Calculated properties

DFT-r2SCAN gives InTi3N2 in P63/mmc a cell volume per atom of 12.7 A^3/atom. DFT-r2SCAN predicts that rhombohedral Li3Au3Sn2 in R3m has a cell volume per atom of 17.9 A^3/atom. DFT-r2SCAN predicts that tetragonal CaZr2Ir2 in I4/mmm has a cell volume per atom of 22.4 A^3/atom. DFT-r2SCAN predicts that orthorhombic Nb10Sn3Ge3 in Fmm2 has a cell volume per atom of 17.9 A^3/atom.